Computed values

Calculations on MoTiSi₂ (space group Pmc2₁, No. 26) with r2SCAN yield a calculated bandgap energy of 0.0 eV.
With r²SCAN+rVV10, we obtain for ReHgCl₆(133̄) surface (space group C2, No. 5) an E_surf of 0.2 J/m^2.
With PBEsol, we obtain for HfN(011̄5) surface (space group R3̄m, No. 166) a workfunction of 3.5 eV. In the lab, HfN (Fm-3m) shows a work function of 3.7 eV.
Calculations on Ir₂YO₆ (space group P3̄1m, No. 162) with HSE06 yield a calculated bandgap energy of 0.8 eV.
With r²SCAN+rVV10, we obtain for PtMgTe (space group F4̄3m, No. 216) a heat of formation of -0.7 eV/atom.
Calculations on HfGe4Bi5 (space group P2/m) with r²SCAN+rVV10 yield a calculated bandgap energy of 0.0 eV.
With r2SCAN, we obtain for InNi₃Co₂ (space group P2₁/m, No. 11) (remark: the magnetic order is undecided) a magnetization M of 0.8 μB per atom.
With r²SCAN+rVV10, we obtain for Cu₂SiO₆Se (space group P2₁/c, No. 14) a heat of formation of -1.4 eV/atom.
With r²SCAN+rVV10, we obtain for YCF7 (space group P21) a heat of formation of -3.0 eV/atom.
Calculations on Pd₃Nd₂Sb₄ (space group Pnma, No. 62) with r²SCAN+rVV10 yield a density ρ of 8.70 g/cm3 and an energy above the convex hull of competing phases of 33 meV/atom.
With r2SCAN, we obtain for Ti2B2N (space group R-3m) a heat of formation of -1.4 eV/atom.
With r²SCAN+U, we obtain for orthorhombic GaFeO₃ (space group Pna2₁, No. 33) a rigidity modulus of 77 GPa and an elastic modulus (E) of 203 GPa.
With r2SCAN, we obtain for AlPO₄ (space group Pnma, No. 62) a heat of formation of -2.8 eV/atom. In the lab, AlPO4 (berlinite, P3121) shows a formation enthalpy of -1733.4 kJ/mol, or -2.9942 eV/atom (298.15 K).
Calculations on TaTiF₇ (space group C222₁, No. 20) with r²SCAN+U+rVV10 yield a heat of formation of -3.4 eV/atom.
Calculations on SrNiAg (space group P21/m) with r2SCAN yield a heat of formation of -0.1 eV/atom.
Calculations on Mn₂TaC₂ (space group R3̄m, No. 166) with PBEsol yield a density ρ of 10.13 g/cm3, an energy above the convex hull of competing phases of 139 meV/atom and a DOS at EF of 0.60 per eV per atom.
With r2SCAN, we obtain for Ti₄As₃ (space group I4̄3d, No. 220) a magnetization M of 0.0 μB per atom.
Calculations on BeLiP (space group P4/nmm, No. 129) with r2SCAN yield a heat of formation of -0.7 eV/atom.
Calculations on MoTa₂N (space group P2₁/m, No. 11) with r2SCAN yield a heat of formation of -0.7 eV/atom.
Calculations on Mn₂HfMg (space group P3, No. 143) with r2SCAN yield a density ρ of 7.47 g/cm3, an energy above the convex hull of competing phases of 40 meV/atom, a cohesive energy per atom of 3.74 eV/atom and a DOS at EF of 0.52 per eV per atom.
With r²SCAN+U, we obtain for Ti₄Fe₁₁O₂₀ (space group C2/c, No. 15) a heat of formation of -2.1 eV/atom.
Calculations on NbMnSi (space group P-62m) with PBEsol yield a magnetization M of 0.0 μB per atom.
Calculations on IrCoO₃ (space group C2/m, No. 12) with r²SCAN+U yield a largest atom-resolved magnetic moment of 2.40 Bohr magnetons, a saturation magnetization of 0.00 T and an energy change from FM to the most stable non-FM ordering of -35 meV per magnetic atom.
With r2SCAN, we obtain for Y₃N (space group P3̄m1, No. 164) a heat of formation of -0.9 eV/atom.